Formula  Space group  Functional  Result
Sn4PtIr  P4/mmm, No. 123  r2SCAN  density 10.86 g/cm³; energy above competing phases -22 meV/atom; states at Fermi level 0.22 per eV per atom
V2Pd  Fmmm  r2SCAN  magnetic moment 0.00 μB/atom